Compound  Space group  Theory  K_0 [GPa]
Pa2SnN2  #139  DFT (r2SCAN)  113